First-principles data

CCSD(T) with a fixed core hole on r2SCAN+rVV10 geometries run on gaseous (tert-butyl)phosphine (PH2(tBu)), P atom (bonded to 2 H and C), free molecule finished: phosphorus 2p3/2 core-electron binding energy shift (ΔCEBE) from P bonded to 3 H in gaseous PH3 = -0.94 eV